Calculated properties

BAlAs2 (Pmm2) ((001) in-plane biaxial strain of -3%) was studied in HSE06, where its computed band gap equals 0.73 eV.
Within HSE03, Sc2TiPd3 (Cmmm) is found to have a computed band gap of 0.00 eV.
Li6YLuAs4 (C2/m) was studied in Hartree-Fock, where its computed band gap equals 5.84 eV.
Hf4N3O (Cmmm) was studied in HSE06, where its computed band gap equals 0.00 eV.